crystal, symmetry, case, functional, result
TlInSeTe, Ima2, -, PBEsol, formation enthalpy -0.39 eV per atom
ordered AlP₀.₂₅As₀.₅Sb₀.₂₅, I-42m, -, PET-OMAD-S (machine-learned potential), elastic stiffness constant C44 47.74 GPa; VRH Poisson's ratio 0.268; empirical-model Hv 5.443 GPa; isotropic aggregate V_P 5.615 km/s; transverse elastic wave velocity in the polycrystal 3.160 km/s; Debye temperature (elastic) 364.9 K
AlNbO₄, Cmmm, +0.8% biaxial strain parallel to (010), HSE06@PBE, calculated E_g (direct) 3.408 eV
Cu₄WO₄, I4/mmm, -, MACE-MPA-0 (machine-learned potential), average volume per atom 11.1 A^3/atom